Simulation summary

KTlCr₂F₆ (Fm-3m, cubic) by r2SCAN meta-GGA => net magnetic moment μ 0.8 μB/atom
Na₂Mn₂AsSb (P4mm, tetragonal) by DFT (PBEsol) (remark: not the ground state) => net magnetic moment μ 0.7 μB/atom
β-manganese dioxide (P4₂/mnm, tetragonal), uniaxially strained by +2% along [001], zero transverse strain by revPBE => net magnetic moment μ 0.0 μB/atom
Cd₂FeClBr₅ (P3m1, trigonal) by DFT-LDA => net magnetic moment μ 0.4 μB/atom
VNbO₄ (I-4m2, tetragonal) by DFT (PBEsol) => net magnetic moment μ 0.3 μB/atom
Co5Cu (P-62m) by WC => net magnetic moment μ 1.3 μB/atom
cubic SRO (Pm-3m, cubic) by r2SCAN meta-GGA (remark: not the ground state) => net magnetic moment μ 0.4 μB/atom [expt.: SrRuO3 (orthorhombic perovskite, Pnma): saturation moment per atom 0.28 μB]
VWTi₂O₈ (Pmmm, orthorhombic), using the HfWTi₂O₈ cell parameters by DFT (PBEsol) => net magnetic moment μ 0.2 μB/atom